DFT results

1. Hf1 Rh1 Ru1 Zr1 (space group F-43m, #216), (110) slab, 4.6 Å film: HSE (remark: doubtful: it includes the strain energy of another functional's geometry) surface energy 1.80 J/m2
2. Hf5 Ru4 Zn1 (space group P4/mmm, #123): GGA-PBEsol density of states within about 0.4 eV of the Fermi level 0.328 states/eV per atom
3. Pd2In3 (space group P-3m1), V substituting for In (6-fold site), 1 in 18: GGA-PBEsol density of states within about 0.4 eV of the Fermi level 0.401 states/eV per atom, spin polarisation near the Fermi level 27.78 %, net spin moment of the cell 2.633 μB, largest spin moment on one atom 2.268 μB
4. Au1 Fe2 Rh1 (space group P4/mmm, #123): PBEsol+DMFT largest lasting moment of a d shell in the paramagnet 2.565 μB, largest instantaneous moment of a d shell 2.791 μB
5. Nb4Co5NiAl2 (space group Amm2): GGA-PBEsol density of states within about 0.4 eV of the Fermi level 1.231 states/eV per atom, shear modulus (Hill average) 94.61 GPa, Young's modulus (Hill average) 248.4 GPa, highest zone-centre vibration of the computed cell 451.9 cm⁻¹, Poisson's ratio (Hill average) 0.313, longitudinal speed of sound in a polycrystal 6.444 km/s
6. Nb1 Ru6 Ta1 (space group I4/mmm, #139), V(Nb)^0, 32-atom cell, from the pure elements: r²SCAN formation energy 4.32 eV
7. lithium stannate (Li2SnO3) (space group Cmc2_1, #36), (100) slab, 15.1 Å film: r2SCAN+rVV10 calculated band gap 2.75 eV
8. Cu2 S3 Si1 (space group Cmc2_1, #36), Br(S) (next to 3 Cu and 1 Si), 1 in 18: r²SCAN net spin moment of the cell 1 μB, largest spin moment on one atom 0.203 μB